Simulation summary

formula  space group  case  method  remark  result
rutile tin dioxide  -  B_i, under the most favourable growth conditions for the dopant, Δμ_B = -2.24 eV relative to the elemental phase  r2SCAN with HSE06 band edges  a lower state may be missing; an unsure finite-size correction; not checked against measurements  formation energy with Fermi level at valence band top (charge +3) -6.00 eV; formation energy with Fermi level in mid gap -1.72 eV
the gas-phase reaction HI → H + I  -  -  ωB97M(2)//PBE0-D3(BJ)  not checked against measurements  reaction enthalpy at 298 K 292.1 kJ/mol
gas-phase ion-pair formation e⁻ + GaMe2(SiMe3) → GaMe2⁺ + SiMe3⁻ + e⁻  -  -  r2SCAN-D4//ωB97X-D3(BJ)  not checked against measurements  thermochemical threshold energy at 0 K 8.06 eV
SiCl3CH3(ads) → SiCl2CH3(ads) + Cl(ads) on the Ni(111) surface  -  -  RPBE//rev-vdW-DF2  the reactant is unbound in this method, so this means little  activation barrier from the adsorbed reactant 0.92 eV
intermediate in the aqueous oxidation of the Si-Si bond of SiH2(OH)-SiH2OH (a cluster model of silicon) by HO2⁻  -  3 further explicit waters, etchant at 1 mol/L, multistep oxidation; at this point: adduct  B3LYP-D4/C-PCM  -  Si-Si distance (bond to the leaving group) 2.355 Å
wurtzite Al0.83Sc0.17N alloyed with La at 16.7% of the cation sites  -  no applied stress, one SQS realization with cell contents Al32Sc8La8N48  r2SCAN+rVV10  -  static permittivity perpendicular to c (at fixed strain) 12.46; static permittivity along c (at fixed strain) 14.96
gaseous TiH2⁻  -  quartet, anion of: titanium dihydride  PBE0-D3(BJ)//ωB97X-D3(BJ)  the doublet is spin-contaminated, so the true gap may differ much; a ground state's spin is unsure  electronic energy of the doublet relative to the quartet 0.13 eV
In(CH3)3 + Si2H6 → InH(CH3)2 + CH3SiH2SiH3 (gas-phase ligand exchange)  -  -  CCSD(T)//ωB97X-D3(BJ)  not checked against measurements; its basis overbinds saddles with such heavy atoms, so the barrier is probably too low  activation enthalpy at 298 K (from separated reactants, singlet path) 113.4 kJ/mol
HfZrO4  Pc  Si on Hf's site next to interstitial H, an ordered alloy, in its lowest form at each charge  HSE06  not checked against measurements  transition level above the valence band top at a hydrostatic volume change of -1.5% (+1/-1) 3.731 eV; transition level above the valence band top at a hydrostatic volume change of +1.5% (+1/-1) 3.561 eV; transition level above the valence band top at -2% biaxial strain in the (001) plane (+1/-1) 3.822 eV; transition level above the valence band top at +2% biaxial strain in the (001) plane (+1/-1) 3.518 eV; transition level above the valence band top at -1% strain under uniaxial stress along [100] (+1/-1) 3.602 eV; transition level above the valence band top at +1% strain under uniaxial stress along [100] (+1/-1) 3.685 eV
polar orthorhombic (Pca21) ZrO2 with Y on 6.25% of the cation sites and compensating vacancies on 1.56% of the O sites  -  (001) film at -1% biaxial strain, one quasi-random Zr30Y2O63 cell, uniform polarization reversal with oxygen crossing the cation planes, through Pbcm  r2SCAN  the same calculation in r2SCAN+rVV10 missed its lab check; real films switch at far lower fields  intrinsic coercive field from the path's steepest slope (forward) 15.9 MV/cm; intrinsic coercive field from the path's steepest slope (backward) 15.3 MV/cm
H in place of O at the 180° domain wall on (010) in polar orthorhombic (Pca21) HfO2  -  with the tetragonal pattern reversed and the polar layers in register, which is locally Pbca, charge +1, defect at (0.25, 0.75, 0.25) of the non-polar parent's cell, 3-fold O site, one defect per 53 Å² of wall, wall moving with oxygen crossing the cation plane  HSE06 on r2SCAN+rVV10 geometries  not checked against measurements  barrier for the same area of wall without the defect 0.930 eV
amorphous TiO2 surface bearing 4.1 OH groups per nm²  -  tetrakis(dimethylamido)hafnium adsorbed on a full inhibitor layer of butanethiol (bound by BuSH + OH* → C4H9S* + H2O; 2.7 per nm²), less one molecule per cell,, 1.46 nm² of surface per supercell  r2SCAN+rVV10  not checked against measurements; one patch of a glass that a learned potential made  molecular adsorption energy (negative if bound) -1.93 eV
gas-phase dissociation AlMe2Br → AlMeBr + CH3  -  -  r2SCAN-D4//ωB97X-D3(BJ)  not checked against measurements  bond dissociation energy at 0 K 3.23 eV
monoclinic HfO2(010) between Pt(111) electrodes  -  Hf atom (bonded to 6 O at 2.00 to 2.23 Å; 3.0 Å into the monoclinic HfO2(010) from the electrode's outer plane) in a stack  LAK ΔSCF on r2SCAN geometries  atoms' shifts narrowly missed their lab check; one small model of the interface; the shift's zero is unsure by a few tenths of an eV; the frozen core made Hf's shifts 21% too large in test molecules  core-level Hf 4f binding-energy shift (relative to the mean line 3 to 5.5 Å from the metal in the monoclinic HfO2(010)) -0.33 eV
vertical heterostructure of MoSe2, WSe2 and MoSe2 monolayers stacked AbA CaC AcA from the bottom up  -  atomic planes listed from the bottom, A/B/C for anions, layers strained to share one in-plane unit cell  HSE06 on r2SCAN+rVV10 geometries  not checked against measurements  calculated band gap 1.6 eV
aqueous [In(C7H6N2)(OH)(H2O)4]²⁺  -  octahedral, singlet, ligand bound by 1 ring N, protonated at ring N; ligand, in any protonation state: benzimidazole  B3LYP-D4/C-PCM with 12 explicit outer waters  -  mean bond length from In to the ligand's ring N 2.197 Å; mean bond length from In to hydroxide 2.118 Å; mean bond length from In to water 2.240 Å; number of hydrogen bonds donated to the outer waters 10; number of hydrogen bonds accepted from the outer waters 2